Calculated properties

Calculations on CH$_2$C(CH)NH$_2$(ads) → CH$_2$C(CH)NH(ads) + H(ads) on Al/Cu-terminated θ-CuAl$_2$(101) with RPBE//rev-vdW-DF2 (remark: the surface itself rearranges) yield a forward activation barrier from the adsorbed reactant of 1.56 eV.
With rev-vdW-DF2, we obtain for the reaction Pt(CH3)3(Cp)* → Pt(CH3)3* + (Cp)* on Si-terminated PtSi(011) (axes b < a < c) precovered with 15.8 Si per nm² (1.58 nm² cell) (remark: this method missed its lab check on clean surfaces' barriers; the search may have missed a lower arrangement of the layer; DFT didn't follow the whole path) a forward activation barrier from the adsorbed reactant of 0.40 eV and an apparent activation barrier, referenced to the gas-phase reactant of -0.23 eV.
Calculations on the elementary step AlHF* → AlF* + H* on D0₂₃-type ZrAl$_3$(110) with Al termination with r2SCAN+rVV10//rev-vdW-DF2 (remark: the same calculation in rev-vdW-DF2 missed its lab check) yield a forward activation barrier from the adsorbed reactant of 0.40 eV.
With RPBE//rev-vdW-DF2, we obtain for SiH$_3$N(CH$_3$)$_2$* → SiH$_2$N(CH$_3$)$_2$* + H* on the Si-terminated tetragonal MoSi$_2$(112) surface with 1.8 C$_6$H$_6$/nm² preadsorbed (1.65 nm² cell) (remark: an adsorbed state may be short-lived; the barrier may be too high, as the path starts above the reactants' lowest state; the reactant is unbound in this method, so this means little) a forward activation barrier from the adsorbed reactant of 0.30 eV.